First-principles data

Compound  Space group  Method  Mean atomic volume [Å3/atom]
Nb7Ge3  No. 186  DFT (r2SCAN)  17.6
LaYC2  No. 31  DFT (r2SCAN)  21.0
BiSb2Se5  No. 194  r²SCAN+rVV10  27.6
SiN2O7  No. 2  r²SCAN+rVV10  13.0
Nb3Rh2As2  No. 55  r²SCAN+rVV10  16.0
Fe3NS2  C2  DFT (r2SCAN)  15.5
CsRaAs  No. 216  DFT (r2SCAN)  46.8
GaHfBO5  No. 2  DFT (r2SCAN)  10.2
Mg6ZnFe17O31N  No. 1  DFT (r2SCAN)  10.6
VCo2Ni6Si2  No. 71  DFT-PBEsol  10.9
Fe6Zn  No. 12  DFT (r2SCAN)  11.9
Tl4TiO4  No. 2  DFT (r2SCAN)  20.6
ReRhP2  No. 12  r²SCAN+rVV10  15.0
BaGa2GeTe5  No. 2  DFT (r2SCAN)  35.9
Mn(SO4)F  No. 15  r²SCAN+U  16.0
FeOCl-type ZrNI  -  r²SCAN+rVV10  24.3
CuBi3  No. 64  r²SCAN+rVV10  27.5
CuFeRh2O5  P63/mmc  r²SCAN+U+rVV10  11.2
Tl2CdSe2  No. 72  HSE06+D3  29.4
FeCrS3  R3c  DFT (r2SCAN)  17.0
Sr2TiSiO6  No. 225  DFT (r2SCAN)  10.8
ReTc3  No. 223  DFT-PBEsol  14.4
CrCoNiCuH4  No. 119  DFT (r2SCAN)  6.8
CrRhSn2  No. 38  DFT (r2SCAN)  19.3